Formula; Symmetry; Case; Functional; Heat of formation [eV per atom]; measured
Mo₄Si; P4̄m2; -; r²SCAN; -0.23; -
Al(NO₃)₂F; P2₁/c; -; r2SCAN+rVV10; -1.25; -
Zr₄B₃₃; P3̄m1; without spin polarization; r²SCAN; -0.29; -
Ru3B; R-3c; -; r²SCAN; 0.15; -
VSnAs₂; C2/m; -; r2SCAN+rVV10; -0.19; -
Ca₂PdZrO₆; P2₁/m; -; r²SCAN; -2.62; -
FeGaB; I4₁/amd; -; r²SCAN; -0.15; -
ZnAlPO; P1; -; r2SCAN+rVV10; -1.49; -
SrCrTiO₆; I4/mmm; -; r²SCAN; -2.49; -
Sr2Mg3S5; P3; -; r²SCAN; -1.89; -
Sr₂AlS₃; P2/c; -; r²SCAN; -1.91; -
hexagonal perovskite Ba₅Ta₄O₁₅; -; -; HSE; -3.12; -
La₄Mn₃ZnSi₄B₁₂; C222; -; r²SCAN; -0.59; -
Fe₉Co₄; I4/m; -; r²SCAN; -0.15; -
Mn₃B; Cmcm; -; r²SCAN; -0.22; -
LiMg₂BiTe; I2₁2₁2₁; -; r2SCAN+rVV10; -0.67; -
CaMgRh2O5; Pbam; -; r²SCAN; -1.90; -
YCuS₂; Pnma; -; r²SCAN; -1.60; -
NiWO₄; P2₁2₁2; -; r2SCAN+U; -1.84; NiWO4 (P2/c): formation enthalpy -270.9 kcal/mol (298 K)
LaPtPO; P4/nmm; -; r2SCAN+rVV10; -2.11; -
Fe₂W₂O₉; R3̄c; -; r²SCAN; -2.00; -
Ca3Ag4Au3; Pnma; -; r²SCAN; -0.51; -
TiSbO₂; Cmc2₁; -; r2SCAN+U+rVV10; -2.42; -
Mn3AlAs3; C2221; -; r2SCAN+rVV10; -0.35; -
GaTiN; P3m1; -; r²SCAN; -1.07; -
Sr₃IrO₅; P2₁; -; r²SCAN; -2.32; -
GaZr₃N₅; C2/m; -; r²SCAN; -1.50; -
CoSiTe₄; P3̄m1; -; r2SCAN+rVV10; -0.06; -
PbY₂ZrO₆; R3; -; r²SCAN; -3.25; -
MnFeGe₂; Imm2; -; r²SCAN; -0.06; -
CaMgGe₂; Cmmm; -; r²SCAN; -0.44; -
NiTiSiO5; P21/c; -; r2SCAN+U; -2.64; -